HfNbTi2Si4 in Pmm2 by PBE => longest center-to-vertex distance in the Ti coordination polyhedron 3.093 angstrom
TiVO4 in Cmmm, -1% uniaxial strain parallel to [010] by PBE => longest center-to-vertex distance in the Ti coordination polyhedron 1.999 angstrom, average strain perpendicular to the loading direction 0.126 %